First-principles data

A Ga atom (bonded to 1 O at 1.91 Å and 3 N at 1.95 to 1.97 Å; 5.2 Å from the defect's centre; 0.8 Å into the GaN from the interface at the Ga face (0001) of GaN) at a Ga vacancy (charge +3; 6.1 Å into the GaN from the interface at the Ga face (0001) of GaN) in a stack of Al2O3/GaN(0001) was studied in HSE06 ΔSCF (remark: atoms' shifts narrowly missed their lab check; one small model of the interface; the glass has partly ordered; atoms move off their sites), where its ΔEB(Ga 2p) relative to the same atom in the defect-free system equals 0.94 eV.
the rupture of the Si–N linkage of SiF3–NHSiH3 (a molecular model of silicon nitride) by H3PO4 and H3O⁺ acting together in water (3 further explicit waters, etchant at 1 mol/L, its parts already together, associative path) was studied in ωB97M-V/SMD//B3LYP-D4 (remark: this method missed its lab check; in ωB97M-V/SMD it lies below a neighboring minimum, so is no barrier from that side), where its Gibbs free energy of the first transition state (Si-O bond formation) relative to the separated reactants at 25 °C equals 33.2 kJ/mol.
Within LDA on r²SCAN+rVV10 geometries, an MFM capacitor at V = 0 (film: Pca21 Hf0.5Zr0.5O2 (001), both electrodes: RuO2 (100) with O termination) (8 cation planes thick, ordered alloy, rutile RuO2 strained to fit the film, abrupt single-domain model, polarization counted from cubic fluorite, with 1/2 H added for each outermost cation at its top interface) (remark: not checked against measurements; an electrode reconstructed; sensitive to spin; such voltages were far off in lab checks, mostly with the wrong sign) is found to have a built-in potential Vbi (n-type Schottky barrier at the top electrode minus that at the bottom, at D = 0) of -0.16 V.
Within LAK on r²SCAN geometries, an O atom (neighbours Ga at 1.83 Å (which has 4 O), Ga at 1.89 Å (4 O), Ga at 1.98 Å (5 O); 2.41 Å from the defect) at interstitial H (charge -1; as H on metal; nearest metals Ga at 1.6 Å, Ga at 1.8 Å, Ga at 3.3 Å, Ga at 3.3 Å and Ga at 3.4 Å) in amorphous Ga2O3 (remark: such values missed their lab check; a learned potential made the glass; usually not the lowest form at this charge) is found to have an electric quadrupole coupling constant C_Q of the O-17 nucleus of 4.61 MHz and a ηQ of 0.58.
The reaction O-SiMe2Cl* + H2O → O-SiMe2(OH)* + HCl (co-reactant's ligand exchange; following O-H* + SiMe2Cl2 → O-SiMe2Cl* + HCl; the grafted Si is bonded to one O of the surface) on amorphous SiO2 with 4.1 OH per nm² (1.45 nm² cell) was studied in RPBE//r²SCAN+rVV10 (remark: not checked against measurements; one patch of a glass that a learned potential made), where its binding energy of the reactant to the surface (negative if bound) equals -0.25 eV, its reaction energy from separated reactants to separated products equals -0.07 eV, its E(separated products) − E(separated reactants) at the best site found equals -0.12 eV, its reaction energy from isolated reactants to adsorbed products (before desorption) equals -0.17 eV and its desorption energy of the gas-phase product equals 0.10 eV.
Within RPBE//rev-vdW-DF2, Al/Ru-terminated RuAl(110): AlH2(N(CH3)3)* -> AlH(N(CH3)3)* + H* (remark: this method puts whole depositions too far uphill) is found to have a reaction energy for separately adsorbed reactants and products of -0.08 eV.
Mg on Al's site at the Al core of the 30° Shockley partial in AlP in F-43m (Burgers vector 1/6⟨112⟩, line along ⟨110⟩, glide plane (111), core structure: glide set, with its core atoms paired along the line, one defect per 15.5 Å of line) was studied in HSE06 on r²SCAN geometries (remark: not checked against measurements), where its equilibrium charge state q at the dislocation core for EF = E_VBM + 55% of Eg equals 1 e, its thermodynamically stable defect charge state in bulk, EF at 55% of the band gap above the VBM equals -1 e and its (0/-1) transition level above the bulk valence band maximum for the defect in bulk material equals 0.15 eV.
the aqueous cleavage of the Si-C bond of SiH-CH2 at a corner of the cage Si4(CH2)6, whose other corners bear H (a cluster model of SiC) by water (3 further explicit waters, in pure water, associative path) was studied in r²SCAN-D4/SMD//B3LYP-D4 (remark: this method missed its lab check; in ωB97M-V/SMD it lies below a neighboring minimum, so is no barrier from that side), where its ΔG_TS1 vs. isolated reactants (Si–O bond making plus 2 H transfers, T = 25 °C) equals 168.9 kJ/mol.
Within RPBE//r²SCAN+rVV10, the reaction In(CH3)3(g) + H* → In(CH3)2* + CH4(g) (exchange with a surface group; the molecule's C atom bonds to the surface group's H atom, and the rest of the molecule stays on the surface) at a surface In atom on H-terminated InN(0001) (H on three top atoms in four, 1.30 nm² cell) (remark: not checked against measurements; a carrier lies partly on the slab's underside; other bonds change too) is found to have an activation energy from the start of the reaction path of 1.48 eV and an energy of the transition state above the separated reactants of 1.02 eV.
Within r²SCAN+rVV10, a shorted capacitor of tetragonal (P4mm) PbTiO3 (001) between RuO2-ended SrRuO3(001) electrodes (17 cation planes thick, ending in PbO, cubic perovskite SrRuO3 strained to fit the film, abrupt single-domain model, with La in place of all the outermost cations at its top interface, polarized away from the top interface, planes counted from the interface that the polarization points away from) (remark: not checked against measurements) is found to have a layer-projected DOS at the Fermi energy, cation layer 13 of 9.5e-05 per eV per cation, a layer-projected DOS at the Fermi energy, cation layer 14 of 0.0067 per eV per cation, a layer-projected DOS at the Fermi energy, cation layer 15 of 0.0032 per eV per cation, a layer-projected DOS at the Fermi energy, cation layer 16 of 0.044 per eV per cation and a layer-projected DOS at the Fermi energy, cation layer 17 of 0.12 per eV per cation.
Within ωB97X-D3(BJ), the gas-phase protolysis Ti(OH)2F2 + H2O → Ti(OH)3F + HF is found to have a reacting Ti-F bond length in reactant 1 of 1.77 Å, a BO_Mayer(Ti–F) of the reacting bond in reactant 1 of 0.93, a Hirshfeld partial charge on the Ti atom of the first reactant of 0.76 e, a H–O bond length (reacting bond, second reactant) of 0.96 Å and a H–O Mayer bond order in the second reactant (reacting bond) of 1.00.
Within r²SCAN+rVV10, one N2 molecule in amorphous-phase InGaZnO4 (at one cell's lowest site, centred 1.25 Å from the nearest atom of the undisturbed glass, closest contact N to In 2.45 Å, at rest) (remark: a learned potential made the glass; bonds of the glass change) is found to have a molecular Bader charge of -0.09 e, an intramolecular bond length of 1.114 Å, a maximum host-atom displacement of 1.77 Å, a strain energy E_strain of the host glass of 0.65 eV and a residual network strain energy once the penetrant is removed of 0.38 eV.
Within RPBE//rev-vdW-DF2, the reaction Ru(CO)4* → Ru(CO)3* + CO* on Ru/Si-terminated CsCl-type RuSi(110) precovered with 16.5 Ru per nm² (0.97 nm² cell) (remark: the program warned about an electronic state; an adsorbed state may be short-lived; it may split as it lands; the top lies below the separated reactants or products) is found to have an activation energy from the adsorbed reactant of -0.04 eV.
wurtzite Zn0.67Mg0.33O with Na on 8.33% of the cation sites and compensating vacancies on 4.17% of the O sites (stress-free, one quasi-random Zn28Mg16Na4O46 cell, uniform polarization reversal through the layered hexagonal structure) was studied in r²SCAN (remark: the same calculation in r2SCAN+rVV10 missed its lab check; real films switch at far lower fields), where its intrinsic Ec from the steepest slope of the path (forward) equals 11.8 MV/cm and its homogeneous-switching coercive field from the path's steepest slope, backward equals 11.7 MV/cm.
Within r²SCAN, Zn2SnO4 (P4122) with Ti on 6.25% of the Zn sites (1.5×10²¹ cm⁻³) (periodic array of neutral dopants, site beside 6 O, at the undoped r2SCAN lattice, site symmetry 2, no spin-orbit coupling) (remark: not checked against measurements) is found to have an average minority-spin Ti d-level energy in the conduction band above the valence-band edge of 5.13 eV, a minimum energy of the minority-spin Ti d band within the conduction band, measured from the valence-band edge of 4.23 eV, a top of the minority-spin Ti d-derived conduction-band states, measured from the valence band maximum of 7.51 eV, a filling fraction of the minority-spin Ti d level resonant with the conduction band of 0.0 % and a Ti-projected weight of the minority-spin Ti d level within the conduction band of 57 %.
Within r²SCAN + T-matrix, potassium on the gallium site in α-GaN (charge -2) (remark: not checked against measurements; the defect's scattering is probably a little low; a charged defect's resonance can depend on the cell's size) is found to have a frequency of the lowest phonon-scattering resonance, sharp or broad, determined from scattering phase shifts of 2.7 THz.
Within ωB97M-V//ωB97X-D3(BJ), the gas-phase dissociative electron attachment e⁻ + WO2(NEt2)2 → WO(NEt2)2 + O⁻ (remark: not checked against measurements) is found to have a thermodynamic energy threshold E_thr at 0 K of 5.60 eV.
A C atom (bonded to 2 H, N and C) of intact adsorbed AlH3(NEtMe2) on Cu(111) (clean surface) (coverage 1.14 per nm²) was studied in r²SCAN ΔSCF on r²SCAN+rVV10 geometries (remark: its lab check passed, but had no case like this; at best metastable, as a reacted form is lower; the hole is probably overscreened in this small cell), where its C 1s BE (vs. EF, one-point calibration to experiment) equals 286.29 eV.
a w-Al0.67Sc0.33N(0001) capacitor (Mo(110) electrodes, shorted, V = 0) (8 cation planes thick, ordered alloy with zigzag chains of the rarer cation, at -2% biaxial strain, bcc Mo strained to fit the film, abrupt single-domain model) was studied in LDA on r²SCAN+rVV10 geometries (remark: the same calculation in HSE06 missed its lab check; the electrode is strained by up to 6.3%), where its electron SBH at the interface on the tail side of the polarization vector equals 0.85 eV, its EC − EF at the interface that the polarisation points towards equals 1.42 eV, its hole SBH at the interface on the tail side of the polarization vector equals 2.19 eV and its hole injection barrier at the electrode to which the polarization points equals 1.62 eV.
Within r²SCAN+rVV10, the reaction C-C + HBr → C-Br + H-C of one molecule with one C-C bond in hydrogenated amorphous carbon with 36 atomic percent hydrogen (simulated as C96H54) (at one 1.57 Å bond picked as typical, with the attacked C bonded to 1 H and 3 C, and the leaving C to 4 C at angles of 98°, 104° and 121° to the bond) (remark: the glass is a bond-switching model) is found to have a zero-point energy correction to the pre-reaction complex energy (relative to the free gas and the empty glass) of 0.05 eV.
a Si dangling bond (backed by two Si and one Ge) with added H near the interface of nitrided SiO2 on Si0.75Ge0.25(110) strained to Si (0.7 Å into the Si0.75Ge0.25 from interface 1) was studied in r²SCAN (remark: one site in one model; a lower structure may be missing; the same calculation in HSE06 missed its lab check), where its binding energy of H relative to a free H atom (positive if bound), charge state 0 before and after binding equals 3.44 eV, its E_bind(H) (relative to the isolated atom, εF at the VBM of Si0.75Ge0.25, positive if exothermic) equals 3.44 eV, its H binding energy relative to the gas-phase atom (positive when bound, EF midway between the VBM and CBM of Si0.75Ge0.25) equals 3.44 eV and its binding energy with respect to free atomic hydrogen for a Fermi level at the Si0.75Ge0.25 conduction-band edge (positive means favourable) equals 3.33 eV.
Hf–O rupture in Hf(OH)3–OZr(OH)3 by H3O⁺-accompanied HF in aqueous medium (cluster model, doped or mixed HfO2) (3 further explicit waters, etchant at 1 mol/L, its parts already together, a path on which the metal first binds the new group) was studied in r²SCAN-D4/SMD//B3LYP-D4 (remark: this method missed its lab check; the change with temperature is unreliable; the metal has fewer neighbors than in many solids, so may react far more easily than its film; the metal may hold too few waters; ωB97M-V's barriers on metals are below measured ones; forms with a further bridge, which can be much lower, were left out), where its base-10 logarithm of the per-bond Eyring rate in s⁻¹ at 80 °C and a pre-associated etchant concentration of 1 mol L⁻¹ equals 4.8.
Within transition-state theory on PBEsol with r²SCAN+rVV10's prefactor, one adsorbed Al atom at an A-type step (square microfacet) of Al(111) with an alternating Al–Ag step edge (remark: the same calculation in r2SCAN+rVV10 missed its lab check on barriers; the adatom is metastable, as it's lower once it enters or rearranges the surface; the added element's arrangement is assumed; the prefactor is assumed, and may be tenfold off) is found to have a push-out rate per path for descending the step at 25 °C of 8.1e+07 s⁻¹, a push-out rate per path for descending the step at 100 °C of 6.6e+08 s⁻¹, a push-out rate per path for descending the step at 250 °C of 7.3e+09 s⁻¹ and a push-out rate per path for descending the step at 400 °C of 2.8e+10 s⁻¹.
The reaction Si-O + HCl → Si-Cl + H-O of one molecule with one Si-O bond in amorphous MgSiO3 (at one 1.62 Å bond picked for a low product, with the attacked Si bonded to 4 O, and the leaving O to 1 Si and 2 Mg at angles of 93° and 145° to the bond) was studied in r²SCAN on r²SCAN+rVV10 geometries (remark: the same calculation in r2SCAN+rVV10 missed its lab check on reaction energies; a learned potential made the glass; other bonds change too; the search is unsure in glasses with a metal; the molecule splits at another bond first), where its reaction energy relative to the gas-phase molecule and the pristine glass (negative = exothermic) equals 0.48 eV.
Within r²SCAN, interstitial O near the interface of orthorhombic Hf0.5Zr0.5O2(100) on amorphous SiO2 (1.2 Å into the amorphous SiO2 from interface 1, bonded to 1 O + 1 Si at charge +2, bonded to 1 Hf + 1 Si at charge -2, Fermi level at the VBM of orthorhombic Hf0.5Zr0.5O2, against O2 molecules) (remark: one site in one model; not checked against measurements) is found to have a defect formation energy in charge state 0 of 0.86 eV and a defect formation energy in charge state -1 of 2.60 eV.
Within r²SCAN, an O atom (bonded to 1 In, 2 Ga and 1 Zn; 3.72 Å from the defect) at interstitial H (charge +1; as a hydroxyl; nearest metals Zn at 2.4 Å, Zn at 2.5 Å, Zn at 2.5 Å, In at 2.6 Å and In at 2.7 Å) in In-Ga-Zn oxide (amorphous, 5:1:3 metal atomic ratio) (remark: not checked against measurements; a learned potential made the glass; the structure isn't a minimum in HSE06; includes a lasting rearrangement of the glass; without the cell's charged background, about 0.2 eV higher per unit of positive charge; with the core hole its sign may differ) is found to have an O 1s binding energy shift without final-state effects, relative to the O average in the defect-free film of -0.24 eV and a defect-induced initial-state shift in the O 1s binding energy of the same atom of -0.08 eV.
An In atom (bonded to 4 O and 1 H; to 5 O without the defect; 1.95 Å from the defect) at an O vacancy holding one H (charge +1; as H on metal; the missing O was bonded to 2 In and 1 Ga; nearest metals Ga at 2.0 Å, In at 2.1 Å, In at 2.2 Å, In at 3.4 Å and In at 3.6 Å) in amorphous In-Ga oxide (In:Ga = 2:1) was studied in HSE06 on r²SCAN geometries (remark: such values missed their lab check, which had only other elements; a learned potential made the glass; includes a lasting rearrangement of the glass), where its ¹¹⁵In quadrupole coupling C_Q (eQV_zz/h) equals -144 MHz.
the reaction Ir(EtCp)(chd)* → Ir(EtCp)* + chd* on Ir(111) precovered with 3.7 NH per nm² (1.61 nm² cell, chd: 1,3-cyclohexadiene) was studied in optB88-vdW//rev-vdW-DF2 (remark: the same calculation in rev-vdW-DF2 missed its lab check on clean surfaces' barriers; the layer has a lower arrangement that the search missed; the search may have missed a lower arrangement of the layer; the clean surface's value is doubtful; DFT didn't follow the whole path; it binds differently on the clean surface), where its TS energy shift, covered minus clean surface, gas-referenced equals 1.06 eV.
An O atom (bonded to 3 Ga; 3.22 Å from the defect) at interstitial H (charge -1; as a hydroxyl; nearest metals Ga at 2.3 Å, Zn at 2.5 Å, Ga at 2.7 Å, Zn at 2.8 Å and Ga at 2.9 Å) in a-Ga-Zn-O (cation ratio Ga:Zn = 2:1) was studied in HSE06 on r²SCAN geometries (remark: such values missed their lab check; a learned potential made the glass; metals trap two of the electrons), where its electric quadrupole coupling constant C_Q of the O-17 nucleus equals 5.71 MHz.
Within r²SCAN+rVV10 on rescaled r²SCAN geometries, P bound to the Au vacancy in cubic AuAl2 in Fm-3m (remark: not checked against measurements; the lowest interstitial has a host atom off its site, which may take a high barrier to reach; in the undisturbed crystal it would dissolve less, bind to vacancies more strongly and perhaps move faster) is found to have a common logarithm of the vacancy content per matrix atom that puts half of the P in P–vacancy complexes at 100 °C of -51.6, a common logarithm of the vacancy content per matrix atom that puts half of the P in P–vacancy complexes at 400 °C of -28.5 and a common logarithm of the vacancy content per matrix atom that puts half of the P in P–vacancy complexes at 800 °C of -17.7.
Within DD-r²SCAN + one-dimensional multiphonon theory with HSE06 coupling, aluminum on the silicon site in zircon-type ZrSiO4 (net spin 1 μB at charge 0 and 0 μB at charge -1) (remark: the same atoms are lower as another defect; the carrier changes its orbital on the way; from an extrapolated curve; near or past the s-wave limit, so it only shows fast capture; such values missed their lab check badly, and real capture can be far faster) is found to have a hole trapping cross-section at room temperature, direct multiphonon mechanism, trap charge -1 before capture of 2.8e-12 cm².
Within PBEsol on HSE06 geometries, an O vacancy with 2 N in place of 2 O beside it (charge 0; 2.6 Å into the amorphous InGaZnO4 from the interface; nearest its centre are Ga at 1.0 Å, N at 1.1 Å and N at 2.0 Å) in a stack of model 2 of the amorphous SiO2/amorphous InGaZnO4 heterostructure (remark: atoms' shifts narrowly missed their lab check; one small model of the interface; includes a wider rearrangement of the stack; atoms move off their sites) is found to have a defect-induced O 1s core-level binding-energy shift without final-state effects, for an individual atom 2.8 Å from the defect centre of -0.80 eV, a defect-induced In 3d core-level binding-energy shift without final-state effects, for an individual atom 2.8 Å from the defect centre of -0.66 eV, a defect-induced Zn 2p core-level binding-energy shift without final-state effects, for an individual atom 2.8 Å from the defect centre of -0.06 eV, a defect-induced O 1s core-level binding-energy shift without final-state effects, for an individual atom 2.9 Å from the defect centre of -0.05 eV, a defect-induced O 1s core-level binding-energy shift without final-state effects, for an individual atom 3.2 Å from the defect centre of -0.50 eV and a defect-induced O 1s XPS binding energy shift in the initial-state approximation for the one atom of the lower-valued of 2 types located 3.5 Å from the center of the defect of -0.83 eV.